First-principles data

orthorhombic MoP2(010)/orthorhombic NiSi(011) was studied in r²SCAN+rVV10, where its W_sep equals 2.75 J m-2, its shortest nearest-neighbor distance across the interface equals 2.20 Å and its work function difference (film minus the substrate) equals 0.12 eV.